First-principles data

crystal; symmetry; case; method; result
As₂Cu₂Sr; I4/mmm, tetragonal; (101) slab, 7.7 Å thick film; RPBE; density of states within about 0.2 eV of the Fermi level 0.372 states/eV per atom
ZrTi2N3; I4/mmm; (110) surface, 4.4 Å film; GGA-PBEsol; density of states within about 0.2 eV of the Fermi level 0.496 states/eV per atom
CSiTi₂; Pmc2₁, orthorhombic; (010) slab, 4.7 Å thick film; GGA-PBEsol; density of states within about 0.2 eV of the Fermi level 0.880 states/eV per atom
CoFe₄; I4/mmm, tetragonal; (001) slab, 7.0 Å thick film; GGA-PBEsol; "density of states within about 0.2 eV of the Fermi level 1.162 states/eV per atom; spin polarisation near the Fermi level -70.26 %; largest spin moment on one atom 2.895 μB"
Au; -; thin (111)-oriented layer, thickness ~7 Å, Pt replacing the outermost Au atoms; MS2; density of states within about 0.2 eV of the Fermi level 1.448 states/eV per atom
B33 ZrNi; Cmcm; (001) surface, 8.0 Å film; GGA-PBEsol; density of states within about 0.2 eV of the Fermi level 0.914 states/eV per atom
AuCuSn2; Imm2; (010) surface, 15.7 Å film; GGA-PBE; density of states within about 0.2 eV of the Fermi level 0.425 states/eV per atom
bcc Fe; Im3̄m, cubic; (001) slab, 7.0 Å thick film; WC; "density of states within about 0.2 eV of the Fermi level 1.240 states/eV per atom; spin polarisation near the Fermi level -23.02 %; largest spin moment on one atom 2.880 μB"
CuZn; -; thin (110)-oriented layer, ≈8-Å-thick layer; LDA; density of states within about 0.2 eV of the Fermi level 0.366 states/eV per atom
Si₂Ta; Fddd, orthorhombic; (001) slab, 8.7 Å thick film; GGA-PBE; density of states within about 0.2 eV of the Fermi level 0.882 states/eV per atom
fluorite-type CoSi₂; -; (111) slab, 15.5 Å thick film; LDA; density of states within about 0.2 eV of the Fermi level 0.483 states/eV per atom
BaCa; Pm3̄m, cubic; -; WC; "density of states within about 0.2 eV of the Fermi level 1.490 states/eV per atom; mean Fermi velocity 2.840 10⁵ m/s"